Calculated properties

orthorhombic Ca2ZrO4 (010) surface in Pbam, film 19.6 angstroms in thickness by WC → theoretical electronic band gap 3.66 eV
hexagonal Ti3Mn3SiAs2 in P-62m by r²SCAN (remark: doubtful) → average DOS within approximately ±0.4 eV of the Fermi level 0.646 states/eV per atom, spin polarisation near the Fermi level -18.87 %, largest local spin magnetic moment μ_spin 3.270 Bohr magnetons
rhombohedral IrAlF6 in R-3, point defect Vac_{F}^{0}, 32-atom host supercell, chemical potentials taken from the elemental phases by SevenNet-l3i5+D3(BJ) (machine-learned potential) → E_f 4.19 eV
MnRu2As in Fm-3m, (110) surface, 8.4 Å film by WC → net magnetization 0.81 μB per atom
cubic Cu3N in Pm-3m, point defect Mn_{Cu}, 1/24 substitution by r²SCAN → unit cell dimension a 3.794 Å, mean distance between the dopant and its 2 nearest neighbours 1.931 Å, atomic volume change ΔΩ/Ω0 0.359 %
tetragonal Sc2ZrIn (100) surface in I-4m2, film 6.5 angstroms in thickness by GGA-PBEsol → E_vac − EF 3.59 eV
Ti4Nb3MoFe4 in P2/m by MACE-MPA-0 (machine-learned potential) → cell volume per atom 15.4 Å3/atom
rhombohedral Zr3V2C5 in R-3m, point defect Hf_{Zr} (site 2 of 2), 1/12 substitution by r²SCAN (remark: doubtful: the cells may differ in a second way, such as a distortion that only some of them made, so their differences needn't come from the stated change) → unit cell dimension a 3.199 Å, cell parameter along the c axis 38.44 Å, atomic volume change ΔΩ/Ω0 -0.042 %
tetragonal Cs2SnCl4Br2 (100) surface in I4/mmm, film 7.5 angstroms in thickness by LDA (remark: doubtful: it includes the strain energy of another functional's geometry) → surface formation energy 0.15 J/m^2
Sc3As2S in Immm, (010) surface, 10.7 Å film by MS-PBEl → E_vac − EF 3.26 eV
monoclinic In5GaP6 in C2 by SevenNet-0 (machine-learned potential) (remark: without LO-TO splitting) → maximum zone-center phonon frequency (no LO-TO splitting) 337 cm-1
SrMg2I6, 2D sheet by HSE → theoretical maximum bandgap in the neighbourhood of the Fermi energy 4.617 eV, theoretical energy gap between occupied and unoccupied states 4.617 eV
beta-cristobalite SiO2 in I-42d, Cr substituting for Si, 1 in 16 by GGA-PBEsol → net spin magnetization integrated over the cell 2 Bohr magnetons, largest local spin magnetic moment μ_spin 1.542 Bohr magnetons
InGa7P2As6 in Cmm2, Ge substituting for As (site 3 of 3), 1 in 12 by HSE → theoretical maximum bandgap in the neighbourhood of the Fermi energy 1.154 eV, theoretical energy gap between occupied and unoccupied states 0.000 eV
orthorhombic Pd4Au3 (001) surface in Immm, film 9.9 angstroms in thickness by r2SCAN+D3(BJ)-ATM (remark: doubtful: it includes the strain energy of another functional's geometry) → surface formation energy 1.85 J/m^2
monoclinic Hf2TaS3Te3 in Cm, 2D sheet, thickness 1 layer by LDA (remark: doubtful) → E_vac − EF 4.84 eV